{"formula": "aqueous ligand substitution [MoCl₅(H₂O)] + Cl⁻ → [MoCl₆]⁻ + H₂O", "xc": "PBE0-D3(BJ)/SMD//B3LYP-D4 with 12 explicit outer waters", "remark": "the same calculation in ωB97M-V/SMD missed its lab check; the method's mean absolute error on like measurements is 2.2 log units; a species often fell apart among outer waters", "decadic logarithm of the complexation constant at 25 °C": -5.6}